First-principles data

crystal & space group & case & functional & remark & result \\
\hline
C$_{2}$CoY & Amm2 & r2SCAN-relaxed structure, a < b < c & r²SCAN + SOC + Boltzmann transport with a constant relaxation time & the same calculation in r2SCAN missed its lab check on Hall coefficients for a constant mean free path; the mean Hall coefficient's sign depends on the scattering that is assumed & normal Hall coefficient at 295 K (low field along a, negative for n-type conduction) 5.63 ×10⁻¹⁰ m³/C; weak-field ordinary Hall coefficient at 295 K with the magnetic field along the b axis 2.82 ×10⁻¹⁰ m³/C; weak-field ordinary Hall constant at 295 K for a c-axis field (positive if hole-like) -9.29 ×10⁻¹⁰ m³/C; ordinary Hall effect (OHE) coefficient averaged over orientations at 295 K (weak field, negative for electrons) -0.282 ×10⁻¹⁰ m³/C \\
RuSb$_{3}$Zr$_{5}$ & P6$_{3}$/mcm & r2SCAN-relaxed structure & r²SCAN + Boltzmann transport with a constant relaxation time & this method missed its lab check on Hall coefficients for a constant mean free path; the mean Hall coefficient's sign depends on the scattering that is assumed & normal Hall coefficient at 295 K (low field along a, negative for n-type conduction) 5.09 ×10⁻¹⁰ m³/C; weak-field ordinary Hall constant at 295 K for a c-axis field (positive if hole-like) -13.3 ×10⁻¹⁰ m³/C; ordinary Hall effect (OHE) coefficient averaged over orientations at 295 K (weak field, negative for electrons) -1.04 ×10⁻¹⁰ m³/C \\
B$_{2}$LuRh$_{3}$ & P6/mmm & r2SCAN-relaxed structure & LAK + Boltzmann transport with a constant relaxation time & the same calculation in r2SCAN missed its lab check on Hall coefficients for a constant mean free path; may not be converged; so anisotropic that a polycrystal's value can lie far from the mean & normal Hall coefficient at 295 K (low field along a, negative for n-type conduction) 2.06 ×10⁻¹⁰ m³/C; weak-field ordinary Hall constant at 295 K for a c-axis field (positive if hole-like) 1.58 ×10⁻¹⁰ m³/C; ordinary Hall effect (OHE) coefficient averaged over orientations at 295 K (weak field, negative for electrons) 1.90 ×10⁻¹⁰ m³/C \\
LiPt7 & Fm-3m & r2SCAN structure & r²SCAN + Boltzmann transport with a constant relaxation time & this method missed its lab check on Hall coefficients for a constant mean free path; the mean Hall coefficient's sign depends on the scattering that is assumed & ordinary Hall effect (OHE) coefficient at 295 K (weak field, negative for electrons) -0.449 ×10⁻¹⁰ m³/C \\
HfSiV & P4/nmm & r2SCAN-relaxed structure & LAK + Boltzmann transport with a constant relaxation time & the same calculation in r2SCAN missed its lab check on Hall coefficients for a constant mean free path; so anisotropic that a polycrystal's value can lie far from the mean & normal Hall coefficient at 295 K (low field along a, negative for n-type conduction) 2.90 ×10⁻¹⁰ m³/C; weak-field ordinary Hall constant at 295 K for a c-axis field (positive if hole-like) 0.168 ×10⁻¹⁰ m³/C; ordinary Hall effect (OHE) coefficient averaged over orientations at 295 K (weak field, negative for electrons) 1.99 ×10⁻¹⁰ m³/C \\
AuMg$_{2}$ & Pnma & crystal structure from r2SCAN, cell edges b, a, c in order of increasing length & HSE06 + Boltzmann transport with a constant mean free path & the same calculation in r2SCAN missed its lab check; a component's sign depends on the scattering that is assumed & normal Hall coefficient at 295 K (low field along a, negative for n-type conduction) 0.179 ×10⁻¹⁰ m³/C; weak-field ordinary Hall coefficient at 295 K with the magnetic field along the b axis -0.039 ×10⁻¹⁰ m³/C; weak-field ordinary Hall constant at 295 K for a c-axis field (positive if hole-like) 1.02 ×10⁻¹⁰ m³/C; ordinary Hall effect (OHE) coefficient averaged over orientations at 295 K (weak field, negative for electrons) 0.388 ×10⁻¹⁰ m³/C \\
Pb$_{2}$Y & Cmcm & r²SCAN geometry, c < a < b setting & r²SCAN + Boltzmann transport with a constant mean free path & this method missed its lab check; a component's sign depends on the scattering that is assumed; the bands' parts of the mean Hall coefficient nearly cancel, so unequal scattering could change even its sign & normal Hall coefficient at 295 K (low field along a, negative for n-type conduction) -0.327 ×10⁻¹⁰ m³/C; weak-field ordinary Hall coefficient at 295 K with the magnetic field along the b axis -0.865 ×10⁻¹⁰ m³/C; weak-field ordinary Hall constant at 295 K for a c-axis field (positive if hole-like) 0.305 ×10⁻¹⁰ m³/C; ordinary Hall effect (OHE) coefficient averaged over orientations at 295 K (weak field, negative for electrons) -0.296 ×10⁻¹⁰ m³/C \\
As$_{3}$La$_{4}$ & I$\bar{4}$3d & r2SCAN-relaxed structure & PBEsol + Boltzmann transport with a constant mean free path & the same calculation in r2SCAN missed its lab check; without dispersion, so weakly bound layers or chains may lie too far apart; the mean Hall coefficient's sign depends on the scattering that is assumed & ordinary Hall effect (OHE) coefficient at 295 K (weak field, negative for electrons) -0.985 ×10⁻¹⁰ m³/C \\